HSE06+SOC predicts that W substituting for Al (W_Al) in zinc-blende aluminium phosphide (substitution level 1/27) has a maximum absolute site-resolved orbital moment m_orb of 0.123 Bohr magnetons.
PBEsol+SOC predicts that a neutral I self-interstitial (I_i) in trigonal AlRaO6I (P312, no. 149) (27-atom supercell) has a maximum absolute site-resolved orbital moment m_orb of 0.017 Bohr magnetons.
HSE06+SOC gives Y substituting for Mg (Y_Mg) in rhombohedral magnesium carbodiimide (R-3m, no. 166) (substitution level 1/16) a maximum absolute site-resolved orbital moment m_orb of 0.000 Bohr magnetons.
r2SCAN+SOC predicts that the (11-20) surface plane of rhombohedral SmRbSe2 (R-3m, no. 166) (film thickness 4.3 Å) (remark: doubtful: the cells may be in different spin or electronic states, so their differences needn't come from the stated change) has a maximum absolute site-resolved orbital moment m_orb of 0.621 Bohr magnetons.
HSE06+SOC gives a neutral Sc monovacancy (V_Sc) in monoclinic Cr2ScRbO8 (C2/m, no. 12) (48-atom supercell) a maximum absolute site-resolved orbital moment m_orb of 0.001 Bohr magnetons.
PBEsol+SOC predicts that a neutral Al vacancy (next to 8 Al and 6 Cr) in Cr3Al4 (I4/mmm) (35-atom cell) (remark: doubtful) has a maximum absolute site-resolved orbital moment m_orb of 0.006 Bohr magnetons.